Computed values

L10 MnGa (P4/mmm, No. 123), uniaxial [110] strain of +1% by DFT (r2SCAN) (remark: not the ground state) → magnetization M 0.00 μB per atom
Co-Ru-Ni compound CoRuNi2 (Pmm2, No. 25), Pmm2 ordering by DFT (r2SCAN) → magnetization M 0.86 μB per atom
Mn3CdTeO8 (Fdd2) by PBE+U → magnetization M 0.00 μB per atom
titanium vanadium oxide (TiVO3) (Pm-3m, No. 221) by DFT (r2SCAN) (remark: not the ground state) → magnetization M 0.60 μB per atom
Ni3Co4Pt3 (P3m1) by DFT (LDA) → magnetization M 0.97 μB per atom
Pr2Zr2O5S2 (I4/mmm), +3% biaxial strain in the (001) plane by MS-PBEl → magnetization M 0.36 μB per atom
VSe (P63/mmc), +2.4% uniaxial strain along [1-100], other dimensions held by TM (remark: not the ground state) → magnetization M 1.41 μB per atom
iron gallium carbide (Fe2GaC) (P63/mmc, No. 194) by DFT (PBEsol) (remark: not the ground state) → magnetization M 0.37 μB per atom
calcium manganese antimonide (CaMnSb2) (P4/nmm, No. 129), +3% biaxial strain parallel to (001) by DFT (LDA) → magnetization M 0.00 μB per atom
BaFeO2H (P4/mmm, No. 123), magnetic ordering: UUD by DFT (r2SCAN) → magnetization M 0.29 μB per atom
Ir-Ni-Pt compound Ir4Ni5Pt (Amm2, No. 38) by SOGGA11 → magnetization M 0.00 μB per atom
nickel phosphorus trisulfide (C2/m, No. 12), uniaxial [100] strain of +1% by rev-vdW-DF2 → magnetization M 0.00 μB per atom
Mg-Pt-Ni-Pd compound MgPt4Ni2Pd2 (Imm2, No. 44) by TM → magnetization M 0.27 μB per atom
magnesium molybdenum indium oxide (Mg2MoInO6) (R3, No. 146), +1% biaxial strain parallel to (0001) by DFT (LDA) → magnetization M 0.10 μB per atom
iron palladium aluminum boride (Fe2PdAl2B2) (Cmmm, No. 65) by HISS → magnetization M 0.58 μB per atom
Mg-Mn-Pd compound Mg4MnPd5 (P4/mmm, No. 123) by hybrid DFT (HSE06) (remark: not the ground state) → magnetization M 0.48 μB per atom